Computed values

When calcium selenite (No. 14) (-0.75% (010) biaxial strain) is calculated with MACE-MPA-0 (machine-learned potential), the E(ε) − E(0) is 0.502 meV atom⁻¹ and the half-trace of the in-plane stress tensor (compression negative) is -0.725 GPa.

When WCr₁₀ (No. 12) (under biaxial strain of +1% in the (010) plane, other dimensions fixed) is calculated with PET-MAD-S 1.6 (machine-learned potential), the E(ε) − E(0) is 3.397 meV atom⁻¹ and the half-trace of the in-plane stress tensor (compression negative) is 4.523 GPa.

We ran PET-OMat-S (machine-learned potential) on Co₅Al (No. 189) (+1% (0001) biaxial strain) and found that its E(ε) − E(0) is 2.562 meV atom⁻¹ and its half-trace of the in-plane stress tensor (compression negative) is 3.574 GPa.

We ran MACE-MPA-0 (machine-learned potential) on BaCaTaNbO₆ (No. 216) (+3% strain along [001], no Poisson relaxation) and found that its E(ε) − E(0) is 11.18 meV atom⁻¹ and its σ (uniaxial, tension positive) is 8.242 GPa.

We ran PET-OMat-S (machine-learned potential) on Mo₂CoPtAl₈ (No. 146) (-4.5% (101̄0) biaxial strain) and found that its E(ε) − E(0) is 53.87 meV atom⁻¹ and its half-trace of the in-plane stress tensor (compression negative) is -11.73 GPa.

We ran PBEsol on TaN (P-62m) (+3% uniaxial strain along [1-100]) and found that its E(ε) − E(0) is 13.39 meV atom⁻¹ and its σ (uniaxial, tension positive) is 12.71 GPa.

We ran PET-OMat-S (machine-learned potential) on Mn₂Ga₃ (No. 164) (-3.6% (0001) biaxial strain) and found that its E(ε) − E(0) is 28.54 meV atom⁻¹ and its half-trace of the in-plane stress tensor (compression negative) is -8.525 GPa.

We ran r²SCAN on TaW₅Mo₄ (No. 123) (+3% (001) biaxial strain) and found that its E(ε) − E(0) is 44.48 meV atom⁻¹ and its half-trace of the in-plane stress tensor (compression negative) is 14.51 GPa.

We ran r²SCAN on OsRuRh8 (P2/m) (-2% biaxial strain in the (100) plane) (remark: doubtful) and found that its E(ε) − E(0) is 23.51 meV atom⁻¹.

When Au₄Cu₃In (No. 139) (uniaxial [100] strain of +1.6%) is calculated with PET-OMAD-S (machine-learned potential), the E(ε) − E(0) is 0.559 meV atom⁻¹ and the σ (uniaxial, tension positive) is 0.710 GPa.

We ran r²SCAN on Tl₂BiO₅ (No. 15) (-2.25% strain along [100], no Poisson relaxation) (remark: doubtful) and found that its E(ε) − E(0) is 4.268 meV atom⁻¹.

We ran PET-OMat-S (machine-learned potential) on cubic palladium diselenide (sheared by +3.6% between the [110] and [001] axes) and found that its E(ε) − E(0) is 1.485 meV atom⁻¹ and its shearing stress is 0.667 GPa.

We ran MEAM (force field) on Mn₂FeCoNi₂ (No. 156) (sheared by +4.5% between the [112̄0] and [11̄00] axes) and found that its E(ε) − E(0) is 4.594 meV atom⁻¹ and its shearing stress is 2.824 GPa.

We ran r²SCAN on beta-UCdO₄ (uniaxial [001] strain of +0.8%) and found that its E(ε) − E(0) is 0.724 meV atom⁻¹ and its σ (uniaxial, tension positive) is 2.033 GPa.

When Pb₄CdS₃Se₂ (No. 139) (+2.4% strain along [001], no Poisson relaxation) is calculated with PET-OMat-S (machine-learned potential), the E(ε) − E(0) is 3.195 meV atom⁻¹ and the σ (uniaxial, tension positive) is 1.360 GPa.

When TaVMo (No. 74) (sheared by +3.6% between the [010] and [001] axes) is calculated with MACE-MPA-0 (machine-learned potential), the E(ε) − E(0) is 5.745 meV atom⁻¹ and the shearing stress is 3.198 GPa.

When Ir2Co3PtAl2 (Pmmm) (-0.5% biaxial strain in the (001) plane) is calculated with PET-OMat-S (machine-learned potential), the E(ε) − E(0) is 0.461 meV atom⁻¹ and the half-trace of the in-plane stress tensor (compression negative) is -1.182 GPa.

When CsPtF₆ (No. 166) (uniaxial [11̄00] strain of -2%) is calculated with PET-MAD-S 1.6 (machine-learned potential), the E(ε) − E(0) is 0.849 meV atom⁻¹ and the σ (uniaxial, tension positive) is -0.720 GPa.

When lead metastannate (No. 140) (+0.75% (001) biaxial strain) is calculated with PBEsol, the E(ε) − E(0) is 1.093 meV atom⁻¹ and the half-trace of the in-plane stress tensor (compression negative) is 1.848 GPa.

We ran PBEsol on epsilon-triiron carbide (under biaxial strain of -2.25% in the (0001) plane, other dimensions fixed) and found that its E(ε) − E(0) is 15.79 meV atom⁻¹ and its half-trace of the in-plane stress tensor (compression negative) is -12.87 GPa.

When keatite (SiO2) (P43212) (-1.5% uniaxial strain along [001]) is calculated with PBEsol, the E(ε) − E(0) is 0.264 meV atom⁻¹ and the σ (uniaxial, tension positive) is -0.132 GPa.

When Ge7Si (P-4m2) (+2% uniaxial strain along [100]) is calculated with PBEsol, the E(ε) − E(0) is 3.281 meV atom⁻¹ and the σ (uniaxial, tension positive) is 2.192 GPa.

We ran PBEsol on Mg₆CuGa (No. 38) (sheared by +0.75% between the [100] and [010] axes) and found that its E(ε) − E(0) is 0.051 meV atom⁻¹ and its shearing stress is 0.157 GPa.

We ran PET-OMat-S (machine-learned potential) on tetragonal copper cadmium germanium selenide (+1% (001) biaxial strain) and found that its E(ε) − E(0) is 0.845 meV atom⁻¹ and its half-trace of the in-plane stress tensor (compression negative) is 0.578 GPa.